Task: estimate the HSE06 (relaxed in HSE06) result for F_O in amorphous In-Ga-Zn-O (In:Ga:Zn = 2:3:1) (O site, defect-free cell: d(O–Ga) = 1.91 Å, d(O–Zn) = 1.95, 1.98 Å, d(O–In) = 2.20 Å) (remark: a learned potential made the glass; not checked against measurements; one site in one model; a lower form of another sort isn't counted).
Answer: Fermi level, counted upwards from the conduction band minimum, at which the ion takes two electrons and parts into a neutral O vacancy and a distant ion (charge +1) 0.20 eV

Q: What does r2SCAN-D4//ωB97X-D3(BJ) give for the gas-phase ion-pair formation e⁻ + WCl5(NHtBu) → WCl4(NHtBu)⁺ + Cl⁻ + e⁻ (remark: not checked against measurements)?
A: The thermochemical threshold energy at 0 K is 6.30 eV.

Q: What does LAK on r2SCAN geometries give for an O atom (bonded to 1 In, 1 Ga and 1 Zn; to 1 In, 1 Ga and 2 Zn without the defect; 2.29 Å from the defect) at an O vacancy holding one H (charge -1; as H on metal; the missing O was bonded to 2 Ga and 2 Zn; nearest metals Zn at 1.3 Å, Ga at 1.9 Å, Ga at 2.4 Å, Zn at 2.5 Å and Zn at 2.9 Å) in amorphous mixed oxide of indium, gallium and zinc in the atomic proportions 1:1:4 (remark: such values missed their lab check; a learned potential made the glass; metals trap two of the electrons, and in HSE06 such forms are almost never as stable as charge +1)?
A: The quadrupole coupling C_Q of ¹⁷O is 3.94 MHz.

Q: What does LAK ΔSCF on r2SCAN geometries give for an O atom (bonded to 1 Ti at 1.97 Å and 2 Zr at 2.09 to 2.10 Å; 0.4 Å from the defect's centre; 2.0 Å into the amorphous ZrO2 from the electrode's outer plane) at an O vacancy (2.0 Å into the amorphous ZrO2 from the electrode's outer plane) in a stack of amorphous ZrO2 between TiN(001) electrodes with 5.2 more O per nm² (remark: atoms' shifts narrowly missed their lab check; one small model of the interface; includes a wider rearrangement of the stack; atoms move off their sites; the defect has rebonded away from its first site)?
A: The core-level O 1s binding-energy shift (relative to the same atom without the defect) is 0.85 eV.

Task: estimate the RPBE//rev-vdW-DF2 result for the reaction Co(acac)3* → Co(CH3C(O)CHC(CH2)O)(acac)2* + H* on Co/Si-terminated CoSi(100) precovered with 1.3 acac per nm² (1.56 nm² cell, acac: acetylacetonate) (remark: any barrier to entering the layer is left out).
Answer: energy of the transition state relative to the gas-phase reactant 3.78 eV

Task: estimate the HSE06//r2SCAN+rVV10 result for O/InP(110) with 8.2 O atoms nm⁻² adsorbed on the originally clean surface (1.47 nm^2 surface supercell) (remark: a rebuilt layer, which a real surface needn't reach; r2SCAN+rVV10 missed its lab check on level shifts).
Answer: highest occupied level of the slab's upper half (relative to vacuum) -5.71 eV and lowest unoccupied level of the slab's upper half (relative to vacuum) -3.82 eV

Task: estimate the r²SCAN result for Ag hopping between interstitial positions in cubic Sc2O3 [Ia-3] (path: the lowest for long-range travel, charge +1) (remark: a rival form or path lies close; not checked against measurements).
Answer: migration barrier at a hydrostatic volume change of -1.5% 1.342 eV, migration barrier at a hydrostatic volume change of +1.5% 1.211 eV, migration barrier at -2% biaxial strain in the (001) plane in the most favourable orientation 1.307 eV, migration barrier at +2% biaxial strain in the (001) plane in the most favourable orientation 1.132 eV, migration barrier at -1% strain under uniaxial stress along [110] in the most favourable orientation 1.238 eV and migration barrier at +1% strain under uniaxial stress along [110] in the most favourable orientation 1.222 eV

Task: estimate the optB88-vdW//rev-vdW-DF2 result for Rh(CH2CHCH2)3(ads) → Rh(CH2CHCH2)2(CH2CHCH)(ads) + H(ads) on Rh(211) at a H precoverage of 11.2 nm⁻² (cell cross-section 1.78 nm^2) (remark: the same calculation in rev-vdW-DF2 missed its lab check on clean surfaces' barriers; any barrier to entering the layer is left out; only an estimate, as no saddle converged).
Answer: energy of the transition state relative to the gas-phase reactant -1.99 eV

Q: What does r2SCAN+rVV10 give for vacancy-compensated Ga-doped Pca2₁ Hf0.75Zr0.25O2, Ga on 12.5% of cation sites and vacancies on 3.12% of O sites (zero stress, single Hf21Zr7Ga4O62 SQS, single domain, axis 1 ∥ long axis, axis 3 ∥ P (fluorite reference)) (remark: not checked against measurements)?
A: The elastic constant C44 is 73 GPa, the elastic constant C55 is 59 GPa and the elastic constant C66 is 86 GPa.

Q: What does optB88-vdW on rev-vdW-DF2 geometries give for an ordered monolayer of the alcohol C4H10O (R-OH → RO* + ½ H2, R = butyl) on bare Al(111) (remark: not checked against measurements; a thicker slab binds a little more weakly; a small difference, which magnifies errors)?
A: The reaction energy per added molecule (on going from 3.63 to 4.15 per nm², negative if favourable) is -1.2 eV and the reaction energy per added molecule (on going from 4.15 to 4.84 per nm², negative if favourable) is -2.2 eV.

Task: estimate the HSE06 ΔSCF on r2SCAN+rVV10 geometries result for a Zn atom (in C2H5Zn; bonded to C, and to 2 O of the surface) of reacted ZnEt2 (split into C2H6OZn (with OH from the slab, on O) and C2H5 (on Ge)) on Ge(100)-(2×1) with every dimer capped by one OH and one H, the OH groups aligned on one side of the row (surface concentration Γ = 0.78 nm⁻²) (remark: not checked against measurements; other products may be lower).
Answer: core-level Zn 2p3/2 binding-energy shift (relative to Zn bonded to 2 C in gaseous ZnEt2) -1.89 eV

Q: What does harmonic transition-state theory on optB88-vdW//rev-vdW-DF2 give for BF2* → BF* + F* on Pt(111) (remark: the same calculation in rev-vdW-DF2 missed its lab check on barriers)?
A: The log10 of the forward rate constant in s⁻¹ (200 °C) is -2.4, the log10 of the forward rate constant in s⁻¹ (300 °C) is 0.2, the log10 of the forward rate constant in s⁻¹ (400 °C) is 2.0 and the log10 of the backward rate constant in s⁻¹ (300 °C, per site at unit coverages) is 10.6.

Q: What does PBEsol give for the band of the C-C stretch of CH2 bonded to C and Si (mixed with the rock of CH3 bonded to C; the higher in wavenumber of 2 such; one mode per cell) at the reacting site after the step O-H* + Si(nPr)Cl3 → O-Si(nPr)Cl2* + HCl on hydroxylated alpha-Al2O3 (0001) carrying 15.3 × 10¹⁴ bridging OH/cm² (supercell cross-section 1.4 nm²) (remark: such values missed their lab check in r2SCAN+rVV10; the product may have lower forms)?
A: The harmonic wavenumber is 1071 cm-1.

Q: What does HSE06 give for the H_{i}–C_{Si} center in alpha-quartz SiO2 [P3_221] (total magnetic moment 0 μB for q = +1 and 1 μB for q = 0, metastable configuration at q = +1) (remark: it has rearranged away from the named sites; one charge is never the lowest (negative U); other motions may carry the capture; one vibration describes it poorly; such barriers missed their lab check, and real ones can be far lower)?
A: The Marcus capture barrier (electron capture at charge +1) is 0.02 eV.

Task: estimate the DD-PBE0 on HSE06 geometries result for the F_{i}–Li_{Zn} center in InGaZnO4 (indium gallium zinc oxide) [P2/m] (row-wise ordering of Ga and Zn, pseudo-C1 defect with charge q = -1 and electron spin S = 1/2).
Answer: net spin on all the F atoms 0.06 electrons, net spin on all the Ga atoms -0.01 electrons, net spin on all the In atoms 0.00 electrons, net spin on all the Li atoms 0.00 electrons, net spin on all the O atoms 0.95 electrons and net spin on all the Zn atoms 0.01 electrons

Task: estimate the ωB97M-V/C-PCM//B3LYP-D4 result for HF-induced Si–Si bond scission in the silicon model cluster Si(SiH3)(OH)2–SiH3 in the aqueous phase (4 additional explicit water molecules, 1 M etchant, associative pathway, not the lowest path found) (remark: this method missed its lab check).
Answer: Gibbs energy barrier at 25 °C (largest rise from the reactants or any minimum reached first) 81.0 kJ/mol

Task: estimate the r2SCAN molecular dynamics result for the recoil ejection of O from the surface of reconstructed (001) facet of bare monoclinic ZrO2 (O atom 1.62 Å below the topmost atom, with 3 O-Zr bonds to the surface, 12.44 eV recoil along the outward surface normal, 1.07 nm² cell, 0 K, single trajectory).
Answer: gain in potential energy (at 40.57 fs) 8.82 eV, gain in potential energy (at 50.78 fs) 9.70 eV, gain in potential energy (at 62.64 fs) 10.18 eV, gain in potential energy (at 78.47 fs) 10.57 eV and gain in potential energy (at 96.2 fs) 10.62 eV

Task: estimate the HSE06 result for a (V_O + 2H) defect near the interface of orthorhombic Hf0.5Zr0.5O2(100) on an amorphous SiO2 layer (depth into orthorhombic Hf0.5Zr0.5O2 from interface 1: 3.0 Å) (remark: one site in one model; this method missed its lab check).
Answer: transition level above valence band of orthorhombic Hf0.5Zr0.5O2 (+2/0) 3.58 eV, transition level above valence band of orthorhombic Hf0.5Zr0.5O2 (0/-1) 5.12 eV and transition level above valence band of orthorhombic Hf0.5Zr0.5O2 (-1/-2) 5.26 eV

Task: estimate the RPBE result for interstitial F at the coincidence interface of NiAl(110) with N-terminated wurtzite AlN(000-1) (one solute atom per 0.93 nm², with AlN strained 3.7% and -2.7% to fit a 8:11 surface-cell match at 12.4° rotation) (remark: the same calculation in r2SCAN missed its lab check; an idealized interface, with no sites tried inside the AlN; a lower, rearranged form on a fracture surface isn't counted; the conductor would break within itself first).
Answer: Rice-Wang change in the work of separation per solute atom (negative if embrittling) (solute on the NiAl fracture surface) -1.38 eV

Q: What does r²SCAN give for an O atom (bonded to 2 Ga and 1 Zn; 2.86 Å from the defect) at interstitial H (charge +1; as a hydroxyl; nearest metals Ga at 2.4 Å, Zn at 2.4 Å, Ga at 3.0 Å, Zn at 3.1 Å and Zn at 3.5 Å) in amorphous Ga-Zn oxide (Ga:Zn = 1:1) (remark: not checked against measurements; a learned potential made the glass; without the cell's charged background, about 0.2 eV higher per unit of positive charge; with the core hole its sign may differ)?
A: The initial-state O 1s binding-energy shift (relative to its element's mean in the defect-free film) is 0.22 eV and the initial-state O 1s binding-energy shift (relative to the same atom without the defect) is 0.07 eV.

Q: What does ωB97X-D3(BJ) give for the gas-phase reaction InH(CH3)2 + H2 → InH2(CH3) + CH4?
A: The In-C distance (reacting bond in the first reactant) is 2.15 Å, the In-C Mayer bond order (reacting bond in the first reactant) is 1.02, the Hirshfeld charge on the In in the first reactant is 0.55 e, the H-H distance (reacting bond in the second reactant) is 0.76 Å and the H-H Mayer bond order (reacting bond in the second reactant) is 1.00.

Q: What does RPBE//r2SCAN+rVV10 give for the reaction CH3* + H* → CH4(g) (recombinative desorption) at two top atoms that face each other across a trough (Si-CH3 and Si-H) on otherwise H-covered Si(110) (1.25 nm² cell) (remark: r2SCAN+rVV10 missed its lab check on barriers)?
A: The activation barrier (from the start of the path) is 2.80 eV and the reverse barrier (from the adsorbed products) is 1.22 eV.

Task: estimate the harmonic transition-state theory on rev-vdW-DF2 result for Si3H8(ads) → SiH3SiHSiH3(ads) + H(ads) on tetragonal WSi2(112) (Si termination, Si precoverage 9.6 nm⁻²) (cell cross-section 1.24 nm^2) (remark: this method missed its lab check on clean surfaces' barriers).
Answer: log10 of the forward rate constant in s⁻¹ (200 °C) 9.3, log10 of the forward rate constant in s⁻¹ (300 °C) 9.7, log10 of the forward rate constant in s⁻¹ (400 °C) 10.0 and log10 of the reaction probability per collision from the gas (300 °C) -0.6

Q: What does r²SCAN give for Pd on Zn's site in MgZnO2 [Pmc21] (an ordered alloy) (remark: the spin is unsure)?
A: The unpaired electrons (charge +2) is 2, the unpaired electrons (charge +1) is 3, the unpaired electrons (charge 0) is 2, the unpaired electrons (charge -1) is 1, the local moment on the Pd atom (charge +2, in its PAW sphere) is 0.92 μB and the local moment on the Pd atom (charge +1, in its PAW sphere) is 1.58 μB.